Computed values

* HfO2/SiO2 gate stack on Si(001), Hf atom (bonded to 7 O at 2.01 to 2.39 Å; 2.3 Å from the defect's centre; 2.0 Å into the amorphous HfO2 from the SiO2/HfO2 interface nearest the channel's upper face) at an O vacancy (charge +2; 3.5 Å into the amorphous HfO2 from the SiO2/HfO2 interface nearest the channel's upper face) in a stack: HSE06 (remark: one small model of the interface; atoms move off their sites; the defect has rebonded away from its first site) IAO-derived net atomic charge q(Hf) in the ground state 1.58 e
* non-crystalline HfO2 layer over a non-crystalline InGaZn4O7 underlayer, Hf atom (bonded to 7 O at 1.96 to 2.43 Å; 1.9 Å from the defect's centre; 4.8 Å into the amorphous HfO2 from the interface) at an O vacancy (charge +2; 3.7 Å into the amorphous HfO2 from the interface) in a stack: HSE06 (remark: one small model of the interface; includes a wider rearrangement of the stack; atoms move off their sites; the defect has rebonded away from its first site) IAO-derived net atomic charge q(Hf) in the ground state 1.56 e
* monoclinic-phase (001) HfO2 on top of a-SiO2, Hf atom (bonded to 6 O at 2.06 to 2.33 Å and 1 Si at 2.86 Å; 2.0 Å from the defect's centre; 0.9 Å into the monoclinic HfO2 from the interface) at an O vacancy (charge -1; spin moment 1 μB; 0.6 Å into the amorphous SiO2 from the interface) in a stack: HSE06 (remark: one small model of the interface) IAO-derived net atomic charge q(Hf) in the ground state 1.25 e